* WRh5 in #38: r2SCAN+SOC density of states within about 0.4 eV of the Fermi energy 1.012 states/eV per atom
* Au8In3 in #12, Sn substitutional on In (SnIn) (next to 11 Au and 1 In), site fraction 1/9: r²SCAN density of states within about 0.4 eV of the Fermi energy 0.280 states/eV per atom
* ordered In0.6Ga0.4P0.2Sb0.8 in #160, Te substitutional on Sb (TeSb) (site 2 of 4), site fraction 1/16: HSE density of states within about 0.4 eV of the Fermi energy 0.081 states/eV per atom
* SrAg3Al2 in P6/mmm: GGA-PBEsol density of states within about 0.4 eV of the Fermi energy 0.466 states/eV per atom, polycrystalline shear modulus in the Voigt-Reuss-Hill approximation 30.68 GPa, aggregate Young's modulus Y (VRH) 81.23 GPa, c11 103.2 GPa, c12 57.99 GPa, c13 59.89 GPa
* ordered Zr0.5Ti0.5SnSe4 in #3: rev-vdW-DF2 density of states within about 0.4 eV of the Fermi energy 0.290 states/eV per atom, mixing energy relative to ZrSn3Se8 and ZrTi3Se8 in the P2/m structure 18.43 meV atom⁻¹
* Ba2ZnAl in #160, Ge substitutional on Al (GeAl), site fraction 1/7: r²SCAN density of states within about 0.4 eV of the Fermi energy 0.927 states/eV per atom
* Mg3Y3Au2Al in P-62m: WC density of states within about 0.4 eV of the Fermi energy 0.655 states/eV per atom
* Nb6WRh in #200: GGA-PBEsol density of states within about 0.4 eV of the Fermi energy 1.011 states/eV per atom
* MgIn2Ga2 in #127: GGA-PBEsol density of states within about 0.4 eV of the Fermi energy 0.444 states/eV per atom
* YFePdSi2 in I-4m2, neutral Pd vacancy, 25-atom cell: GGA-PBEsol density of states within about 0.4 eV of the Fermi energy 0.612 states/eV per atom
* Rh3Cu in #12, neutral Cu vacancy defect (VCu), periodic cell with 32 atoms: r2SCAN+D3(BJ)-ATM density of states within about 0.4 eV of the Fermi energy 1.394 states/eV per atom
* Ca2MnGaO5 in #8, P substitutional on O (PO) (next to 1 Ga), site fraction 1/20: r²SCAN density of states within about 0.4 eV of the Fermi energy 0.073 states/eV per atom, spin polarisation near the Fermi level 97.82 %, total magnetic moment per cell 15 Bohr magnetons, highest spin magnetic moment among all atomic sites 3.526 Bohr magnetons